Calculated properties

DD-PBE0 on HSE06 geometries predicts that the B-C pair (B_{C}–C_{i}) in diamond (C) (charge 0, spin 1/2, about Cs symmetry, nucleus: C with 3 C at 1.53 to 1.55 Å and 1 B at 1.57 Å, 2.29 Å from the atom with the most spin, mean of 2 alike) has an isotropic HFCC for ¹³C of 33.0 MHz, an anisotropic ¹³C HFC A_aniso (A∥ = A_iso + 2A_aniso) of 3.84 MHz and a Voronoi atomic spin population ρ of 0.033 electrons.